Computed values

With DD-PBE0 on HSE06 geometries, we obtain for a vacancy of O next to a vacancy of O in monoclinic ZrO2 (space group P21/c) (charge +1, spin 1/2, on the O site with 4 Zr at a mean 2.21 Å and the O site with 3 Zr at a mean 2.09 Å, about C1 symmetry, nucleus: Zr with 6 O at 2.05 to 2.18 Å, 4.14 Å from the atom with the most spin) (remark: not checked against measurements) a ⁹¹Zr quadrupole coupling constant C_Q of -63.9 MHz.